DFT results

Co2Ni3Si10 (I4/mmm); GFN1-xTB (tight binding); lowest zone-center optical phonon frequency (negative if imaginary) -64.79 1/cm
Al4 Cu3 Ni1 (P4/mmm, No. 123), +1.5% isotropic strain within the (110) plane; PBEsol; volume 12.8 Å^3/atom